According to HSE, LiZnAsO4 (I-4, tetragonal) has a volume per atom of 13 Å^3/atom. According to r2SCAN+rVV10, Cd2Mg3STe4 (R3m) has a calculated E_g (direct) of 1.141 eV.